formula & symmetry & case & functional & result \\
\hline
CaCu$_3$O$_4$ & Pm-3n & - & r²SCAN+DMFT at 600 K, paramagnetic & largest instantaneous local moment along one axis by DMFT 0.92 μB; paramagnet's largest lasting local moment along one axis by DMFT 0.79 μB \\
V$_4$MnFe$_2$ & P4/mmm & double counting: fixed, bands: r2scan, kelvin: 600 & r²SCAN+DMFT at 600 K with a fixed double counting, paramagnetic & largest instantaneous local moment along one axis by DMFT 1.89 μB \\